Simulation summary

When the model's 2 Si atoms bonded to two Si, one H and one O in the Si in a stack of HfO₂/SiO₂ doped with La on (001)-oriented Si is calculated with PBEsol on HSE06 geometries (remark: atoms' shifts narrowly missed their lab check; one small model of the interface; the frozen core made Si's shifts 12% too large in test molecules), the mean initial-state Si 2p binding energy shift relative to the average in the Si interior is 0.42 eV, the minimum initial-state ΔBE(Si 2p) vs. mean line in the Si interior is 0.40 eV and the maximum initial-state Si 2p core-level shift relative to the mean line inside the Si is 0.43 eV.